{"compound": "Ge1 In1 Se3", "space_group": "R-3, no. 148", "method": "r²SCAN+rVV10", "E_form [eV/atom]": -0.5}
{"compound": "2H-SiC", "space_group": "P63mc", "system": "interstitial Au", "method": "the study of a defect (r²SCAN, against HSE06's band edges)", "defect formation energy (DFE) with E_F at the center of the band gap, under defect-favoring growth conditions [eV]": 10.36, "interstitial E_f at E_F = E_g/2 (elemental chemical potential) [eV]": 10.36}
{"compound": "CeNi2Ga", "space_group": "Pmma", "method": "r²SCAN+rVV10", "net magnetization [μB/atom]": 0.1}
{"compound": "Br2 Cl1 Cs1 Hg1", "space_group": "P4/mmm, no. 123", "method": "r2SCAN", "shear elastic modulus [GPa]": 12, "Young's modulus [GPa]": 31}
{"compound": "Mg8NiSc15O32", "space_group": "C2/m", "method": "PBE0", "ρ [g/cm^3]": 3.62, "formation energy ΔE_cp relative to the most competing phases [meV per atom]": 50}
{"compound": "Zn3Al2Te6", "space_group": "C2", "method": "HSE06", "computed direct gap E_g^dir [eV]": 2.27, "computed band gap including spin-orbit coupling [eV]": 2.03, "ρ [g/cm^3]": 5.07, "formation energy ΔE_cp relative to the most competing phases [meV per atom]": 12}
{"compound": "hafnium silicon telluride", "space_group": "P4/nmm, no. 129", "method": "r²SCAN+D4", "ρ [g/cm^3]": 8.24, "formation energy ΔE_cp relative to the most competing phases [meV per atom]": -18, "total density of states (TDOS) at E_F [per eV per atom]": 0.21, "experimental value": "density = 8.47 g/cm³ (calculated from lattice parameters)"}
{"compound": "O6 Ti2 Zr1", "space_group": "P1, no. 1", "system": "hydrogen interstitial (H_i)", "method": "the study of a defect in HSE06 (with r²SCAN's lattice and size correction)", "distance of the deepest charge transition level from the closer band edge, calculated with HSE06 [eV]": 0.75, "interstitial H donor level below the CBM (HSE06) [eV]": 0.75, "HSE06 formation energy of H_i⁺ at the VBM (H2 gas reference) [eV]": -2.47}
{"compound": "pyrochlore Nd2Pt2O7", "method": "HSE06", "remark": "4f levels left out", "computed VBM–CBM gap [eV]": 2.7}
{"compound": "Mn4 O9 Ta2", "space_group": "P-3c1, no. 165", "method": "r²SCAN+U", "net magnetization [μB/atom]": 0.0}
{"compound": "Mn1 Ni4 Zn3(01-15) surface", "space_group": "R-3m, no. 166", "method": "r2SCAN", "work function φ [eV]": 4.3}
{"compound": "LaTiBi3", "space_group": "Pbcm", "system": "(210) surface", "method": "r²SCAN+rVV10", "specific surface energy [J m-2]": 0.9}
{"compound": "Ag1 Au1 Cd2", "space_group": "Fm-3m, no. 225", "method": "r2SCAN", "ρ [g/cm^3]": 11.76, "formation energy ΔE_cp relative to the most competing phases [meV per atom]": 2, "energy of cohesion [eV/atom]": 2.26, "total density of states (TDOS) at E_F [per eV per atom]": 0.25}
{"compound": "Y2Co3Ru3B4", "space_group": "P2/m", "method": "r2SCAN", "shear elastic modulus [GPa]": 117, "Young's modulus [GPa]": 297}
{"compound": "AgAuZn2", "space_group": "Fm-3m", "system": "(110) surface", "method": "r2SCAN", "work function φ [eV]": 4.7}
{"compound": "2-manganese tetraphosphide", "method": "r²SCAN+rVV10", "ρ [g/cm^3]": 4.12, "formation energy ΔE_cp relative to the most competing phases [meV per atom]": -74, "energy of cohesion [eV/atom]": 3.90, "experimental value": "density = 4.065 g/cm³ (triclinic 2-layer (2L), 298 K, X-ray density)"}
{"compound": "Mg2 Ni2 O9 Ta2", "space_group": "P-3c1, no. 165", "system": "neutral nickel vacancy defect (VNi), Ni-rich regime", "method": "r²SCAN+U", "energy of formation [eV]": 5.3}
{"compound": "ordered TlSe0.5S0.5(133) surface", "space_group": "Fmmm, no. 69", "method": "r²SCAN+rVV10", "specific surface energy [J m-2]": 0.4}
{"compound": "Ca3Cu2Pb2P4", "space_group": "R-3m", "method": "vdW-DF3-opt2", "mean atomic volume [A^3/atom]": 22}
{"compound": "Ir1 Ni1 Zr1", "space_group": "Imma, no. 74", "method": "r2SCAN", "B_0 [GPa]": 224}
{"compound": "Ca3 Mg1 O4", "space_group": "Cmmm, no. 65", "system": "magnesium-site iridium (IrMg)", "method": "the study of a defect in HSE06 (with r²SCAN's lattice and size correction)", "HSE06 donor charge transition level below the conduction band minimum [eV]": 2.15, "E_A − E_VBM of the defect (HSE06) [eV]": 4.19, "distance of the deepest charge transition level from the closer band edge, calculated with HSE06 [eV]": 2.15}
{"compound": "Ag1 P1 S3", "space_group": "C2/m, no. 12", "method": "r²SCAN+rVV10", "net magnetization [μB/atom]": 0.0}
{"compound": "K1 La1 Mo2 O8", "space_group": "C2/c, no. 15", "method": "HSE06", "computed direct gap E_g^dir [eV]": 4.98, "ρ [g/cm^3]": 4.55, "formation energy ΔE_cp relative to the most competing phases [meV per atom]": 19}
{"compound": "Ag1 Ca1 P1(10-11) surface", "space_group": "P-62m, no. 189", "method": "learned potential, on a structure that it relaxed and DFT didn't", "E_ads of CO (MLIP energy and geometry, no DFT relaxation) [eV]": -0.52}